DFT results

r2SCAN gives NaPSe₂ (R3m, No. 160) a volume of 21.7 Å3/atom.

r2SCAN predicts that Ag₂InAlTe₄ (I4̄, No. 82) has an effective mass of electrons of 0.11 m_0.

PBEsol gives Ga6AlP5As2 (R3m) a polycrystalline transverse sound velocity of 3.389 km s⁻¹ and a Debye temperature from elastic constants of 406.9 K.

MACE-MPA-0 (machine-learned potential) gives YHf₂N₃ (P3̄m1, No. 164) (remark: without LO-TO splitting) a highest optical phonon frequency at Γ of 468 cm⁻¹.

HISS gives MgZn₃S₂Te₂ (C2, No. 5) (under uniaxial strain of +1.6% in the [100] direction) a calculated bandgap of 3.11 eV.

PBEsol predicts that KSbSe₂ (R3̄m, No. 166) has a formation enthalpy of -0.68 eV atom⁻¹.

OFR2 predicts that WVSi2C4 (P3m1) has a DOS near EF (about ±0.2 eV) of 0.391 states/eV per atom.

PBEsol gives Na₄GaBr₅ (I4/m, No. 87) a polycrystalline transverse sound velocity of 1.781 km s⁻¹ and a Debye temperature from elastic constants of 197.7 K.

WC gives Ba₂PbSiSe₆ (C2, No. 5) a formation enthalpy of -0.95 eV atom⁻¹.

PBEsol gives MnRu2Sn (R-3m) (on the lattice of MnRu2Ga) a mean NN distance of 2.551 Å and an average distance from the Sn site to its 8 nearest neighbors of 2.560 Å.

r2SCAN gives Mg6SeTe5 (R3) (+3% biaxial strain in the (10-10) plane) (remark: without LO-TO splitting) a highest optical phonon frequency at Γ of 267 cm⁻¹.

HSE06 predicts that Na₂GeMoN₄ (I4̄, No. 82) (under uniaxial strain of +1.6% in the [001] direction) has a calculated smallest direct gap of 3.043 eV.